With RPBE on rescaled r2SCAN geometries, we obtain for I trapped at a vacancy of C in TaC (Fm-3m) (I next to 6 Ta and 12 C, including the vacancy's formation, I taken from I2 gas, removed C referred to the pure element) (remark: not checked against measurements; the small cell strains the trapped impurity, raising its energy) a solution energy (without zero-point energy) of 9.41 eV and a solution energy (with zero-point energy from r2SCAN) of 9.45 eV.

Calculations on an O vacancy with added Cl near the interface of amorphous HfO2 on amorphous SiO2 (1.2 Å into the amorphous HfO2 from interface 1) with HSE06 hybrid DFT (remark: one site in one model; the glass itself may hold the carrier; includes a wider rearrangement of the stack; this method missed its lab check) yield a transition level above valence band of amorphous HfO2 (+1/-1) of 4.84 eV.

With transition-state theory on RPBE//r2SCAN+rVV10, we obtain for the reaction 2 N (adatoms) → N2(g) (desorption of a group V dimer) at two adatoms in neighbouring hollows (bare N and bare N) on clean Al0.25Ga0.75N(0001) with N adatoms (not counting the cost of moving one adatom there from the 2×2 pattern, 1.04 nm² cell) (remark: not checked against measurements; a higher saddle may lie on the way; a spin crossing wasn't calculated; its electronic state is in doubt; one random arrangement of the alloy) a log10 of the rate constant of crossing the barrier in s⁻¹ (700 °C) of 2.0, a log10 of the rate constant of crossing the barrier in s⁻¹ (900 °C) of 4.0 and a log10 of the rate constant of crossing the barrier in s⁻¹ (1100 °C) of 5.4.

Calculations on rhodium interstitial in amorphous Hf2Si2O5N2 (charge +1, Fermi level at mid-gap, mean over cells' lowest sites) with DD-PBE0 on r2SCAN geometries (remark: not checked against measurements; a learned potential made the glass) yield a solution energy (against a free Rh atom) of -2.82 eV.

Calculations on the aqueous Zn(OH)(H2O)2-SeH + OH⁻ reaction (Zn–Se cleavage, ZnSe cluster model) (3 further explicit waters, etchant at 1 mol/L, hydrolysis) with LC-ωPBE-D3(BJ)/SMD//B3LYP-D4 (remark: this method missed its lab check; the metal has fewer neighbors than in many solids, so may react far more easily than its film; the metal may hold too few waters; ωB97M-V's barriers on metals are below measured ones) yield a Gibbs energy barrier at 25 °C (largest rise from the reactants or any minimum reached first) of 45.5 kJ/mol and a log10 of the Eyring rate per bond in s⁻¹ (25 °C, 1 mol/L of etchant) of 4.8.

Calculations on the 8-formula-unit SrHfO3 perovskite supercell with 1 C substituted for Hf (stress-free, space group P1, pseudocubic axes a ≤ b ≤ c) with PBEsol on r2SCAN+rVV10 geometries (remark: this method missed its lab check) yield an optical permittivity along a of 4.18, an optical permittivity along b of 4.19 and an optical permittivity along c of 4.23.

Calculations on CH3 adsorbed on a NiAl(110) surface terminated by aluminum and nickel and already carrying 3.7 cyclopentadienyl ligands per square nanometer (1.64 nm² cell) with r2SCAN+rVV10//rev-vdW-DF2 (remark: the same calculation in rev-vdW-DF2 missed its lab check on clean surfaces; the clean surface's cell may differ in width) yield a change in adsorption energy from the clean surface (positive if weaker) of 0.12 eV.

Calculations on C on O's site near the interface of amorphous Al2O3 on amorphous InGaZnO4 (6.9 Å into the amorphous InGaZnO4 from interface 1) with TASK (remark: one site in one model; shallow levels aren't counted; includes a wider rearrangement of the stack) yield a stable charge with the Fermi level at the VBM of amorphous InGaZnO4 of 6 e and a stable charge with the Fermi level at the CBM of amorphous InGaZnO4 of 4 e.

With RPBE//rev-vdW-DF2, we obtain for Al(C2H5)3(ads) → Al(C2H5)2(ads) + C2H5(ads) on Al3Ta(110) (Al termination, I precoverage 5.0 nm⁻²) (1.4 nm² cell) (remark: the saddle has no imaginary mode on a rigid slab; any barrier to entering the layer is left out) an energy of the transition state relative to the gas-phase reactant of 1.03 eV.

Calculations on the removal of one surface atom as InI3(g) on I-covered InP(110) at a coverage of 10.9 I atoms/nm², starting from the clean surface (1.47 nm² cell) with HSE06//r2SCAN+rVV10 (remark: not checked against measurements; a rebuilt layer, which a real surface needn't reach; an upper bound) yield a removal energy (at the easiest site found, with any ligands taken from the surface) of 0.29 eV.

With r2SCAN+rVV10, we obtain for the band of the O-H stretch of hydrogen-bonded OH bonded to Si (one mode per cell) at the reacting site after the step Zr-O-H* + HfCl4 → Zr-O-HfCl3* + HCl (earlier: ZrCl4 binds at O-H and loses Cl as HCl, then H2O replaces the grafted group's Cl with OH, releasing HCl (three times)) on α-cristobalite SiO2(101) with 4.9 single silanols per nm² (1.6 nm² cell) (remark: the product may have lower forms) a mean length of the stretching bonds of 0.973 Å, a Cartesian force constant between the bond's two atoms (along the bond) of 43.7 eV/Å² and a hydrogen-bond length from H to O of 1.89 Å.

Calculations on oxygen interstitial near the heterointerface of an amorphous Al2O3 film on amorphous In3GaZn2O8 (2.6 Å into the amorphous In3GaZn2O8 from interface 2, bonded to 1 O + 1 Zn at charge +1, bonded to 1 Ga + 1 In + 1 Zn at charge -2, Fermi level at the VBM of amorphous In3GaZn2O8, against O2 molecules) with HISS (remark: one site in one model; its depth differs with its charge; not checked against measurements) yield a formation energy (charge -2) of 4.39 eV.